Calculated properties

1. ordered PdTe₁.₂₅S₀.₇₅ (space group P3m1), neutral Pd vacancy (V_Pd) (site 4 of 4), 36-atom cell: r²SCAN density of states within about 0.4 eV of the Fermi level 0.459 states/eV per atom
2. Y3AuZn2AlGa2 (space group Amm2): BEEF-vdW formation energy -0.57 eV/atom
3. Hf2Zr2S3Se5 (space group P1), neutral Zr interstitial, 48-atom cell, from the pure elements: MS0 (remark: doubtful: it includes the strain energy of another functional's geometry) formation energy -1.49 eV
4. Na2LiMoO3F3 (space group R3): DFT-LDA volume 11.5 Å³/atom
5. Se2 Ta1 (space group Cmce), atomically thin sheet, 2 layers: rVV10 mean distance to the nearest neighbour 2.633 Å, height between the outermost atoms 9.949 Å, mean spacing of the layers 6.562 Å
6. Cr1 S4 Se2 W2 (space group P3m1): HSE calculated widest gap near the Fermi level 1.030 eV, calculated gap between filled and empty levels 1.030 eV
7. As1 Ga1 In2 P2 (space group P-3m1), (10-10) slab, 9.9 Å film: HSEsol density of states within about 0.2 eV of the Fermi level 0.151 states/eV per atom
8. Cs2Ti2Te3Se (space group P1): HSE volume 41.9 Å³/atom
9. Co2 Ge2 Ni1 (space group P-6m2), Ni-site Au (Au_Ni), 1 in 6: r2SCAN+rVV10 (remark: not the ground state) density of states within about 0.4 eV of the Fermi level 0.538 states/eV per atom, spin polarisation near the Fermi level -37.51 %, net spin moment of the cell 16.85 μB, largest spin moment on one atom 1.796 μB
10. SrLa2Bi9 (space group P4/mmm), neutral La interstitial, 24-atom cell: EV93 (remark: doubtful) density of states within about 0.4 eV of the Fermi level 0.486 states/eV per atom
11. Al9 Ru2 Y3 (space group Immm), Al-site Ge (Ge_Al) (8-fold site), 1 in 18: r²SCAN density of states within about 0.4 eV of the Fermi level 0.376 states/eV per atom
12. TiNiAl2, (001) film, about 12 Å thick (on the ordered crystal's own axes): r²SCAN work function 4.06 eV
13. O6 Sr2 Te1 Zn1 (space group C2/m), O-site Cl (Cl_O) (5-fold site), 1 in 24: HSE (remark: doubtful: it includes the strain energy of another functional's geometry) substitution energy 3.65 eV
14. ordered Si₀.₅Ge₀.₅ (space group Cm), (010) slab, 3.9 Å film, hydrogen-capped: r²SCAN electron affinity 2.84 eV
15. Ga1 O6 Sc3 (space group R-3), Ga-site Sn (Sn_Ga) (site 1 of 2), 1 in 4: HSE (remark: doubtful: it includes the strain energy of another functional's geometry) substitution energy 4.33 eV
16. Al2O3 (space group P21/c), (010) surface, 12.0 Å film: HSE calculated smallest direct gap 5.053 eV [lab value: bulk Al2O3 (α, R-3c): band gap = 8.7 eV (single crystal)]
17. Pb2 S3 Sn1 (space group Immm), (100) slab, 4.1 Å film: r²SCAN electron affinity 3.11 eV
18. Mg2 Ni1 O3 (space group P-3m1), neutral Mg vacancy (V_Mg), 54-atom cell: r²SCAN net spin moment of the cell 16 μB, largest spin moment on one atom 1.654 μB
19. TiCu2Al3 (space group Pm): HSE density of states within about 0.4 eV of the Fermi level 0.303 states/eV per atom
20. Ca2Mg3Zn (space group P63/mmc), neutral Mg-on-Zn antisite, 36-atom cell: HSE density of states within about 0.4 eV of the Fermi level 0.482 states/eV per atom
21. Hg1 In4 Sb4 Se1 (space group Cm): HSE calculated band gap 0.17 eV
22. N3 W1 Y1 (space group Ama2), (010) slab, 7.2 Å film: PET-OMat-S+D3(BJ) (machine-learned potential) surface energy 1.28 J/m2
23. Al3 Si2 Y2 (space group C2/m): r²SCAN density of states within about 0.4 eV of the Fermi level 0.272 states/eV per atom
24. In1 Pt2 Pu2 (space group P4/mbm), (100) slab, 3.8 Å film: r²SCAN (remark: not the ground state) magnetic moment 2.26 μB/atom
25. Ca3 Ga3 Ge2 Pd1 (space group P-62m), (10-10) slab, 17.9 Å film: WC density of states within about 0.2 eV of the Fermi level 0.473 states/eV per atom
26. As2 Ba1 Nb1 Rh1 (space group I-4m2), (100) slab, 6.1 Å film: r2SCAN+SOC work function 3.41 eV
27. Bi2 Cl1 S4 Sc1 (space group C2/m), (010) slab, 5.9 Å film: HISS ionization potential 6.48 eV
28. Al2 Pd1 (space group Fm-3m), Pd-site Ca (Ca_Pd), 5% Ca: GGA-PBEsol density of states within about 0.4 eV of the Fermi level 0.352 states/eV per atom
29. Al7 Au1 La2 (space group P4mm), Al-site Pb (Pb_Al) (site 2 of 5), 1 in 28: DFT-LDA density of states within about 0.4 eV of the Fermi level 0.432 states/eV per atom
30. Hg2 O1 Rb4 (space group C2/m), (010) slab, 10.7 Å film: r²SCAN surface energy 0.20 J/m2
31. chalcopyrite CuInSe2 (space group I-42d), Sb substituting for In, 1 in 8: r²SCAN lattice constant a 5.832 Å, lattice constant c 11.70 Å, mean distance from the doped site to its 4 nearest neighbours 2.779 Å, change in volume per atom 1.268 %
32. Al1 Fe2 Zn1 (space group I-4m2), (100) slab, 5.4 Å film: r²SCAN density of states within about 0.2 eV of the Fermi level 0.627 states/eV per atom, largest spin moment on one atom 2.945 μB